{"formula": "nickel silicide Ni2Si", "sg": "Pnma", "case": "off-center substitutional F at the Ni site, Ni (4c), 1NN: Si, 2.32 Å", "xc": "DFT (PBEsol)", "remark": "not checked against measurements", "E_f − E_f,min for F sites, Ni-rich limit bounded by zero native defect formation energy [eV]": 0.89, "E_f − E_f,min for F sites, Si-rich limit bounded by zero native defect formation energy [eV]": 0.20, "relative formation energy of F (most stable site = 0) at chemical potentials midway between the two limits [eV]": 0.20}
{"formula": "Mo3Si", "sg": "Pm-3n", "case": "off-center F on Mo's site", "xc": "r2SCAN meta-GGA", "remark": "not checked against measurements", "E_f − E_f,min for F sites, Mo-rich limit bounded by zero native defect formation energy [eV]": 0.87, "E_f − E_f,min for F sites, Si-rich limit bounded by zero native defect formation energy [eV]": 0.00, "relative formation energy of F (most stable site = 0) at chemical potentials midway between the two limits [eV]": 0.00}